The point defect Be_Ti in TiSi2 [Fddd] (chemical-potential range limited by precipitation of the pure elements or by vacancies forming spontaneously, without other compounds as competing phases) was studied in PBEsol on r2SCAN geometries (remark: not checked against measurements), where its dissolution energy of Be from bulk Be (Ti-rich) equals 3.82 eV and its dissolution energy of Be from bulk Be (Si-rich) equals 1.81 eV.

Within DFT (r2SCAN), the point defect Fe_Ti in TiRu [Pm-3m] (chemical-potential range limited by precipitation of the pure elements or by vacancies forming spontaneously, without other compounds as competing phases) (remark: not checked against measurements) is found to have a dissolution energy of Fe from bulk Fe (Ru-rich) of 0.04 eV and a dissolution energy of Fe from bulk Fe (Ti-rich) of 1.74 eV.